formula	space group	theory	result
TaRh₂Si	I4/mmm	DFT-r2SCAN	shortest Rh–Si bond length 2.71 Å; shortest Rh–Ta bond length 2.71 Å
SnPtNi₂	Fm3̄m	DFT-r2SCAN	shortest Ni–Pt bond length 2.62 Å; shortest Ni–Sn bond length 2.62 Å
V₂Zn₃Pb₃PoO₁₄	P321	DFT-r2SCAN	shortest V–O bond length 1.68 Å; shortest Zn–O bond length 1.93 Å; shortest Po–O bond length 2.04 Å; shortest Pb–O bond length 2.36 Å
C₉H₂₅NOPbSi₂	P1̄	r2SCAN+rVV10	shortest H–C bond length 1.09 Å; shortest C–O bond length 1.43 Å; shortest N–Si bond length 1.72 Å; shortest N–Pb bond length 2.25 Å
Cu₄PtY	F4̄3m	DFT-r2SCAN	Cu–Cu nearest-neighbor distance 2.46 Å; shortest Pt–Cu bond length 2.90 Å; shortest Y–Cu bond length 2.90 Å
Y₄C₂BiS	P6̄m2	DFT-r2SCAN	shortest Y–C bond length 2.49 Å; shortest Y–S bond length 2.84 Å; shortest Y–Bi bond length 3.34 Å
InLuFr₂I₆	Fm3̄m	r2SCAN+rVV10	shortest Lu–I bond length 2.95 Å; shortest In–I bond length 3.25 Å; shortest Fr–I bond length 4.39 Å
AcMgGeI	R-3m	r2SCAN+rVV10	shortest Mg–Ge bond length 2.76 Å; shortest Ac–Ge bond length 3.13 Å; shortest Ac–I bond length 3.42 Å